At the rev-vdW-DF2 level, LiSnS2 [R-3m] shows a density of states within about 0.4 eV of the Fermi level of 0.356 states/eV per atom.
At the HSE06 level, Ge substituting for In in Pd3Cu3In2 [Pmmm] (1 in 8) shows a density of states within about 0.4 eV of the Fermi level of 0.279 states/eV per atom.
According to LDA, a Va_C[0] center in Si₃C [Cmcm] (cell size N_atoms = 32) has a density of states within about 0.4 eV of the Fermi level of 0.150 states/eV per atom.
According to PBEsol, Cl substituting for N (next to 3 Hf and 3 Zr) in Hf3Zr5N8 [R-3m] (1 in 16) has a density of states within about 0.4 eV of the Fermi level of 0.326 states/eV per atom.
At the PBEsol level, a Sr_Pt[0] center (5-fold site) in Sr₂RuPt₃Ge₄ (strontium ruthenium platinum germanide) [P4̄m2] (cell size N_atoms = 30) shows a density of states within about 0.4 eV of the Fermi level of 0.407 states/eV per atom.
According to mBEEF, ordered Hf₀.₅Ti₀.₅S₀.₅Se₁.₅ [P3m1] has a density of states within about 0.4 eV of the Fermi level of 0.231 states/eV per atom.
At the r²SCAN level, Ni₆TiSi₂Ge₂ [Amm2] shows a density of states within about 0.4 eV of the Fermi level of 0.541 states/eV per atom and an energy of mixing from Ni6TiGe4 and Ni6TiSi4 in the P-6m2 structure of -12.16 meV/atom.
At the HSE06 level, a Co_La[0] center in MgLa₂YCo intermetallic [P4/mmm] (cell size N_atoms = 30) shows a density of states within about 0.4 eV of the Fermi level of 0.872 states/eV per atom, a spin polarisation near the Fermi level of 4.37 %, a net spin moment of the cell of 0.260 μB and a largest spin moment on one atom of 2.311 μB.
At the optB88-vdW level, an In_Ba[0] center in Ba₂Ag₄InSn₃ intermetallic [P4̄m2] (cell size N_atoms = 30) shows a density of states within about 0.4 eV of the Fermi level of 0.495 states/eV per atom.
At the rVV10 level, a Va_W[0] center in TaWSe₄ (tantalum tungsten selenide) [Pmma] (cell size N_atoms = 24) (remark: doubtful: the cells may differ in a second way, such as a distortion that only some of them made, so their differences needn't come from the stated change) shows a density of states within about 0.4 eV of the Fermi level of 0.456 states/eV per atom.
According to HSE06, an Oᵢ[0] center in Rh₃Pt intermetallic [I4/mmm] (cell size N_atoms = 32) has a density of states within about 0.4 eV of the Fermi level of 0.997 states/eV per atom.
According to r²SCAN+D3(BJ), a Va_Ta[0] center in Ta₂W₃C₅ (tantalum tungsten carbide) [Amm2] (cell size N_atoms = 30) has a density of states within about 0.4 eV of the Fermi level of 0.414 states/eV per atom.